DFT results

| Crystal | Space group | Theory | Result |
|---|---|---|---|
| LiHC2O2 | P-1 | the RPA on formation and cohesion (on r2SCAN's orbitals) | E_coh (RPA) 4.94 eV atom⁻¹; random-phase-approximation (RPA) formation energy -1.13 eV atom⁻¹ |
| Mn2FeAl3 | P4/mmm | the RPA on formation and cohesion (on r2SCAN's orbitals) | E_coh (RPA) 3.41 eV atom⁻¹ |